Computed values

SnGeS2Se2 (#6), uniaxial strain ε = +1.6% along [001] | PBE+D3(BJ) | cell volume per atom: 22.6 Å³ per atom
ThRh2Si2 (I4/mmm), +2.4% biaxial strain in the (100) plane | r²SCAN | lowest ω_opt(Γ) (< 0 if imaginary): 105.3 cm^-1
1T-HfSe2 (P-3m1), -1.5% biaxial strain in the (0001) plane, other dimensions held | LDA (remark: without LO-TO splitting) | ω_max(Γ): 227 cm^-1
GeBi2Te4, 2D slab, +1.5% in-plane biaxial strain | LDA (remark: doubtful) | ionization energy: 5.58 eV
CdSiNSb (#156), uniaxial strain ε = -0.75% along [1-100] | GGA-PBE | lowest ω_opt(Γ) (< 0 if imaginary): 66.65 cm^-1
ZrMoN2 (#166) | PBE+rVV10L | electronic DOS in a window of about ±0.2 eV centered on the Fermi energy: 0.540 states/eV per atom | Fermi-surface average of vF: 4.800 10⁵ m/s
Cd2PCl (#156) | LDA | cell volume per atom: 25.8 Å³ per atom
VWO5 (Amm2) | CHGNet 0.3.0 (machine-learned potential) | lowest ω_opt(Γ) (< 0 if imaginary): -353.3 cm^-1
half-Heusler MgNiBi, 2 GPa | GGA-PBE | cell parameter a: 6.217 Å | density: 8.072 g cm⁻³ | average nearest-neighbour interatomic distance: 2.692 Å | shortest center-to-vertex distance in the Bi coordination polyhedron: 2.692 Å | first-shell Bi bond distance (max.): 2.692 Å | volumetric strain: -2.834 %; vs experiment: MgNiBi (MgAgAs type, F-43m) at ambient pressure: a = 6.162 Å
Si2CSn (#25), 9 GPa | PET-OMAD-S (machine-learned potential) | cell volume per atom: 16.1 Å³ per atom
ordered PbGe0.5Si2.5 (#35), uniaxial strain ε = +1.6% along [001] | GGA-PBE | cell volume per atom: 25.6 Å³ per atom
Sb2TiAlO6 (#87), 12 GPa | PET-MAD-S 1.6 (machine-learned potential) | cell volume per atom: 10.5 Å³ per atom
B2AsSb (#115) | PBE+D3(BJ) | calculated band gap: 0.82 eV
ordered Ge1.5Si1.5N4 (#5) | GGA-PBE | calculated direct band gap: 3.136 eV
Ru2AuGa (#123) | GGA-PBEsol | enthalpy of formation: 0.12 eV atom⁻¹
LaBiS3 (#156) | GGA-PBE | static k value: 35.9